Computed values

Ba2BiCoO6 (P42/mnm) | r²SCAN+U | formation energy -2.00 eV per atom
TiFeCoSn (No. 166) | r2SCAN meta-GGA | formation energy -0.24 eV per atom
Cs3TlF6 (No. 225) | HSE06 hybrid DFT | formation energy -2.48 eV per atom
ZrGa4 (No. 65) | DFT (PBE) | formation energy -0.32 eV per atom
Mn2Co4BeZn (P4/mmm) | r2SCAN meta-GGA | formation energy 0.00 eV per atom
EuPd3 (Pm-3m) | DFT (PBE) | formation energy -0.57 eV per atom
MnCrOCl5 (No. 1) | r²SCAN+rVV10 | formation energy -1.46 eV per atom
LiNdS2 (No. 166) | DFT (PBE) | formation energy -1.79 eV per atom
half-doped LSMO (No. 139) | r2SCAN meta-GGA | formation energy -2.84 eV per atom
PaTe3 (No. 11) | rev-vdW-DF2 | formation energy -0.74 eV per atom
titanium silicocarbide (No. 194) | DFT (PBE) | formation energy -0.84 eV per atom
BaPtC2 (P4/mmm) | r2SCAN meta-GGA | formation energy -0.34 eV per atom
Rb4Li2La3H11 (No. 107) | DFT (PBE) | formation energy -0.38 eV per atom
Re4CoOs3 (No. 38) | r2SCAN meta-GGA | formation energy -0.06 eV per atom
Li6TaNbS8 (No. 216) | r2SCAN meta-GGA | formation energy -1.32 eV per atom
BaCaTe2 (No. 129) | r²SCAN+rVV10 | formation energy -1.96 eV per atom
BiMn3Te2 (R-3m) | r2SCAN meta-GGA | formation energy -0.34 eV per atom
sulvanite-type copper tantalum selenide | DFT (PBE) | formation energy -0.52 eV per atom
Li4WO5 (No. 87) | r2SCAN meta-GGA | formation energy -2.35 eV per atom
CeFe8Rh4 (I4/mmm) | r2SCAN meta-GGA | formation energy -0.11 eV per atom
Cs2CaO2 (No. 72) | DFT (PBE) | formation energy -1.67 eV per atom
CsFe2P2 (No. 139) | r²SCAN+rVV10 | formation energy -0.49 eV per atom
Cs2Na2SnSe4 (Ibam) | DFT (PBE) | formation energy -1.01 eV per atom
Ba3SrO4 (I4/mmm) | r2SCAN meta-GGA | formation energy -2.79 eV per atom